Computed values

formula & symmetry & experimental value & functional & result \\
\hline
TiGeSi & Cmcm, No. 63 & - & r2SCAN+rVV10 & formation energy -0.51 eV per atom \\
GeV$_4$Te$_8$(3 1 1) surface & F$\bar{4}$3m, No. 216 & - & r²SCAN & surface energy 0.37 J/m² \\
In$_2$GeTe & R$\bar{3}$m, No. 166 & - & r2SCAN+rVV10 & bulk modulus 28 GPa \\
InGaSe3 & P61 & - & r2SCAN+rVV10 & volume 26.5 Å³ per atom \\
thallium hexachlorostannate & Fm$\bar{3}$m, No. 225 & - & r2SCAN+rVV10 & shear modulus 12 GPa; Young's modulus 30 GPa \\
Mg$_5$Te$_4$S(2 1 1) surface & I$\bar{4}$, No. 82 & - & r2SCAN+rVV10 & surface energy 0.62 J/m² \\
CdSbP & I212121 & - & HSE06+D3 & volume 24.7 Å³ per atom \\
CeZrIn$_6$ & P4/mmm, No. 123 & - & r2SCAN+rVV10 & density 8.08 g/cm³; energy above competing phases 2 meV/atom; cohesive energy 3.73 eV/atom; states at Fermi level 0.55 per eV per atom \\
sodium bismuth sulfide & I4$_1$/amd, No. 141 & - & r²SCAN & density 5.26 g/cm³; cohesive energy 3.17 eV/atom \\
gallium(II) sulfide & R$\bar{3}$m, No. 166 & GaS (P63/mmc): density = 3.864 g/cm³ & r2SCAN+rVV10 & density 3.91 g/cm³; energy above competing phases 6 meV/atom; cohesive energy 3.82 eV/atom \\
RbCuTe$_3$ & P$\bar{1}$, No. 2 & - & r2SCAN+rVV10 & volume 32.5 Å³ per atom \\
Hf2ZrN4 & C2/m & - & r2SCANh & volume 13.3 Å³ per atom \\